{"compound": "zero-bias junction of FE Hf0.5Zr0.5O2(001) (Pca2_1) with O-terminated RuO2(100) on both sides", "system": "8 cation planes thick, ordered alloy, rutile RuO2 strained to fit the film, abrupt single-domain model, polarization counted from cubic fluorite, with 1/2 O removed and 1/2 N added for each outermost cation at its top interface", "method": "r2SCAN+rVV10", "remark": "not checked against measurements; an electrode reconstructed", "top-electrode bias that makes the up and down polarization states degenerate, to first order [V]": -0.54}
{"compound": "MFM capacitor at 0 V (ferroelectric: tetragonal P4mm PbTiO3 (001), both electrodes: Pd (001))", "system": "16 cation planes thick, ending in TiO2 below and PbO above, fcc Pd strained to fit the film, abrupt single-domain model", "method": "r2SCAN+rVV10", "remark": "not checked against measurements", "top-electrode bias that makes the up and down polarization states degenerate, to first order [V]": 0.69}